Simulation summary

According to r2SCAN meta-GGA, SrAg₂Al₅ in Immm has a Drude plasma frequency of 5.31 eV, a Fermi-surface rms average of vF of 9.21 ×10⁵ m/s, a figure of merit ρ0λ of 16.5 ×10⁻¹⁶ Ω m², a minimum unscreened plasma frequency of 4.56 eV, a largest intraband plasma frequency of 6.33 eV and a best-axis ρλ of 11.8 ×10⁻¹⁶ Ω m².